First-principles data

TM run on AuSn (P6/mmm), at the lattice parameters of CuSn (remark: doubtful) finished: DOS near E_F (about ±0.2 eV) = 0.366 states/eV per atom
DFT (PBEsol) run on LaCo2B2 (I4/mmm) finished: DOS near E_F (about ±0.2 eV) = 0.439 states/eV per atom, direction-averaged Drude plasma frequency = 3.922 eV, in-plane Drude plasma frequency = 3.582 eV, c-axis unscreened plasma energy = 4.526 eV, orientationally averaged ρλ figure of merit = 13.76 10⁻¹⁶ Ω m², basal-plane resistivity scaling figure of merit (ρ_0λ) = 15.97 10⁻¹⁶ Ω m²